compound & symmetry & case & method & remark & result & experiment \\
\hline
famatinite-type Cu$_3$AsSe$_4$ & - & ε$_{biax}$ = +2% in the (001) plane, all other strains zero & LDA & - & density of states within about 0.2 eV of the Fermi energy 0.357 states/eV per atom; strain energy 8.129 meV per atom; average of the two in-plane principal stresses (tension taken as positive) 3.124 GPa & - \\
D022-TiGa3 & I4/mmm & -0.8% biaxial strain in the (100) plane & GGA-PBE & - & density of states within about 0.2 eV of the Fermi energy 0.358 states/eV per atom; Fermi-surface average of v$_F$ 5.488 10⁵ m/s; strain energy 1.288 meV per atom; average of the two in-plane principal stresses (tension taken as positive) -1.505 GPa & - \\
ordered In$_{0.625}$Ga$_{0.375}$ & Pmmm & [001]–[010] shear strain: +2.25% & GGA-PBEsol & doubtful & density of states within about 0.2 eV of the Fermi energy 0.418 states/eV per atom; strain energy -0.135 meV per atom & - \\
AgCuSnSe$_3$ & Cm & +1.5% uniaxial strain parallel to [100] & PBE+D3 & doubtful & density of states within about 0.2 eV of the Fermi energy 0.103 states/eV per atom & - \\
La$_2$AuZn & P4/mmm & (001)-plane biaxial strain: +1.6% & GGA-PBEsol & - & density of states within about 0.2 eV of the Fermi energy 0.967 states/eV per atom & - \\
CrCoNi$_2$B$_4$ & Pm & ε$_{biax}$ = +1.5% in the (001) plane, all other strains zero & r²SCAN & - & density of states within about 0.2 eV of the Fermi energy 0.464 states/eV per atom & - \\
fluorite iridium dioxide & - & - & WC & - & density of states within about 0.2 eV of the Fermi energy 0.472 states/eV per atom; Fermi-surface average of v$_F$ 4.593 10⁵ m/s & - \\
ordered W$_{0.5}$Mo$_{0.5}$Se$_3$ & P4/mmm & - & r²SCAN & doubtful & density of states within about 0.2 eV of the Fermi energy 0.675 states/eV per atom & - \\
MnRu6Al & P4/mmm & on the lattice of MnNi6Al & GGA-PBEsol & - & density of states within about 0.2 eV of the Fermi energy 1.000 states/eV per atom; degree of spin polarisation around E$_F$ 1.13 %; max. atomic spin moment m$_s$ 0.664 μB & - \\
SiTi & I$\bar{4}$m2 & using the SiSn cell parameters & GGA-PBE & - & density of states within about 0.2 eV of the Fermi energy 0.532 states/eV per atom; Fermi-surface average of v$_F$ 2.980 10⁵ m/s & - \\
IrNiGeSi & Pmc2$_1$ & ε = -1.5% along [010], all other strain components zero & GGA-PBEsol & - & density of states within about 0.2 eV of the Fermi energy 0.340 states/eV per atom; strain energy 2.691 meV per atom; σ$_{uniaxial}$ (tensile > 0) -4.223 GPa & - \\
In$_3$Te$_2$S & P$\bar{3}$m1 & (0001)-plane biaxial strain: -1.5% & r²SCAN & - & density of states within about 0.2 eV of the Fermi energy 0.400 states/eV per atom; strain energy 2.562 meV per atom; average of the two in-plane principal stresses (tension taken as positive) -1.053 GPa & - \\
europium titanium oxide & Pm$\bar{3}$m & pressure: 12 GPa & GGA-PBEsol & doubtful & density of states within about 0.2 eV of the Fermi energy 0.691 states/eV per atom; degree of spin polarisation around E$_F$ 74.03 % & - \\
ordered HfVW$_{0.5}$Mo$_{0.5}$ & C2/m & - & GGA-PBEsol & - & density of states within about 0.2 eV of the Fermi energy 1.159 states/eV per atom & - \\
Ba2RuSnO6 & P4/mmm & - & LAK & - & density of states within about 0.2 eV of the Fermi energy 0.218 states/eV per atom; degree of spin polarisation around E$_F$ -80.77 %; max. atomic spin moment m$_s$ 1.520 μB & - \\
WHfS$_2$Te$_2$ & P$\bar{6}$m2 & (0001)-plane biaxial strain: -1% & rev-vdW-DF2 & - & density of states within about 0.2 eV of the Fermi energy 0.513 states/eV per atom; strain energy 3.044 meV per atom & - \\
TaMoS$_2$Se$_2$ & P$\bar{6}$m2 & (0001)-plane biaxial strain: -2.4% & PBE+D3(BJ) & - & density of states within about 0.2 eV of the Fermi energy 0.450 states/eV per atom; strain energy 17.54 meV per atom; average of the two in-plane principal stresses (tension taken as positive) -6.245 GPa & - \\
RuCoAl2 & P4/mmm & - & r²SCAN & - & density of states within about 0.2 eV of the Fermi energy 0.465 states/eV per atom; Fermi-surface average of v$_F$ 4.569 10⁵ m/s & - \\
corundum V2O3 & R-3c & +4.5% shear strain between [11-20] and [1-100] & GGA-PBE & doubtful & density of states within about 0.2 eV of the Fermi energy 0.284 states/eV per atom; degree of spin polarisation around E$_F$ 37.30 % & - \\
Ba$_3$P & P6$_3$/mcm & pressure: 6 GPa & r²SCAN+SOC & doubtful & density of states within about 0.2 eV of the Fermi energy 0.650 states/eV per atom & - \\
Ta$_2$Nb$_2$CN$_3$ & P4/mmm & pressure: 8 GPa & LDA (VWN) & - & density of states within about 0.2 eV of the Fermi energy 0.462 states/eV per atom & - \\
B2 NiAl & Pm-3m & at 12 GPa & WC & - & density of states within about 0.2 eV of the Fermi energy 0.386 states/eV per atom; Fermi-surface average of v$_F$ 7.679 10⁵ m/s & - \\
IrCoAl$_2$ & Fm$\bar{3}$m & - & GGA-PBE & - & density of states within about 0.2 eV of the Fermi energy 0.416 states/eV per atom; Fermi-surface average of v$_F$ 3.381 10⁵ m/s; arithmetic mean of the Voigt and Reuss shear moduli 92.20 GPa; aggregate Young's modulus Y (VRH) 240.2 GPa; elastic modulus C$_{11}$ 282.3 GPa; elastic modulus C$_{12}$ 162.9 GPa & - \\
Pt$_2$Al$_3$ & P$\bar{3}$m1 & - & WC & - & density of states within about 0.2 eV of the Fermi energy 0.174 states/eV per atom & - \\
PtNiSi & F-43m & - & r²SCAN & - & density of states within about 0.2 eV of the Fermi energy 0.583 states/eV per atom; Fermi-surface average of v$_F$ 7.006 10⁵ m/s & - \\
L12 ScGa$_3$ & - & - & r²SCAN+rVV10 & - & density of states within about 0.2 eV of the Fermi energy 0.394 states/eV per atom; Fermi-surface average of v$_F$ 7.120 10⁵ m/s; arithmetic mean of the Voigt and Reuss shear moduli 45.76 GPa; aggregate Young's modulus Y (VRH) 116.6 GPa; elastic modulus C$_{11}$ 155.4 GPa; elastic modulus C$_{12}$ 51.45 GPa & - \\
FePtPdNi & P2/m & +4.5% uniaxial strain parallel to [100] & GGA-PBEsol & - & density of states within about 0.2 eV of the Fermi energy 1.079 states/eV per atom; Fermi-surface average of v$_F$ 3.023 10⁵ m/s; degree of spin polarisation around E$_F$ -62.48 %; max. atomic spin moment m$_s$ 2.950 μB; strain energy 19.43 meV per atom; σ$_{uniaxial}$ (tensile > 0) 10.40 GPa & - \\
Ag$_6$InSn & P4/mmm & - & GGA-PBE & - & density of states within about 0.2 eV of the Fermi energy 0.258 states/eV per atom & - \\
A15 Mo$_3$Ga & Pm$\bar{3}$n & +0.75% uniaxial strain parallel to [001] & r²SCAN & - & density of states within about 0.2 eV of the Fermi energy 0.428 states/eV per atom; strain energy 0.932 meV per atom; σ$_{uniaxial}$ (tensile > 0) 2.833 GPa & - \\
TiReS$_4$ & P$\bar{6}$m2 & - & vdW-DF & - & density of states within about 0.2 eV of the Fermi energy 0.650 states/eV per atom; degree of spin polarisation around E$_F$ 17.12 %; max. atomic spin moment m$_s$ 0.110 μB & - \\
VWO5 & I4mm & at 7.5 GPa & GGA-PBE & - & density of states within about 0.2 eV of the Fermi energy 0.297 states/eV per atom & - \\
iron arsenide & Fm$\bar{3}$m & - & AM05 & not the ground state & density of states within about 0.2 eV of the Fermi energy 1.552 states/eV per atom; Fermi-surface average of v$_F$ 2.858 10⁵ m/s; degree of spin polarisation around E$_F$ -64.61 %; max. atomic spin moment m$_s$ 2.200 μB & FeAs (MnP type, Pnma): ordered moment 0.5 μB (for Fe, double-helical spin order) \\